Computed values

r²SCAN+rVV10 predicts that Cs₂PaI₂Cl₄ (space group I4/mmm, tetragonal) has a mean Bader basin volume (Cs) of 40.2 Å³, a mean Bader basin volume (Pa) of 20.1 Å³, a mean Bader basin volume (I) of 49.5 Å³ and a mean Bader basin volume (Cl) of 35.0 Å³.
r²SCAN predicts that Ce₃MnGaS₇ (space group P6₃, hexagonal) has a quadrupole coupling size (Ga) of 3.22 MHz and a highest NQR line (Ga) of 1.61 MHz.